Task: estimate the DFT-LDA result for Co2ScO6 in P-31m, trigonal (remark: doubtful: it includes the strain energy of another functional's geometry).
Answer: E_form -2.07 eV per atom

Task: estimate the RS-DDH result for RbBeAs in P63/mmc, hexagonal.
Answer: calculated VBM–CBM gap 1.53 eV

Task: estimate the r2SCAN+D3(BJ) result for CClN in I4mm, tetragonal.
Answer: mass per unit volume 1.456 g/cm3, average nearest-neighbour interatomic distance 1.309 Å, c-axis length 5.645 Å and average distance from the Cl site to its first coordination shell 1.612 Å

Q: What does DFT (PBEsol) give for Co2Cu5Al in R-3m (-1.5% uniaxial strain along [0001])?
A: The lattice constant a is 2.548 Å, the c-axis length is 48.74 Å, the mass per unit volume is 8.413 g/cm3, the average nearest-neighbour interatomic distance is 2.495 Å, the shortest Cu nearest-neighbour distance is 2.479 Å and the first-shell Cu bond distance (max.) is 2.552 Å.

Q: What does MACE-MPA-0 (machine-learned potential) give for ZrMnNi6 in P4/mmm, tetragonal?
A: The arithmetic mean of the Voigt and Reuss shear moduli is 88.54 GPa, the modulus of elasticity (Hill average) is 229.6 GPa, the c11 is 318.6 GPa, the c12 is 106.8 GPa, the c13 is 143.7 GPa and the c33 is 267.2 GPa.

Q: What does DFT (PBEsol) give for Zr8Nb in I4/mmm, tetragonal?
A: The E_form is 0.06 eV per atom.

Task: estimate the r2SCAN meta-GGA result for Li2BaSiSe4 in I-42m.
Answer: E_form -1.43 eV per atom

Task: estimate the v2-sregTM result for MnPd5As in P4/mmm, tetragonal (ε_biax = -3% in the (001) plane, all other strains zero) (remark: not the ground state).
Answer: density of states within about 0.4 eV of the Fermi energy 0.383 states/eV per atom and highest spin moment of any atom 3.962 μB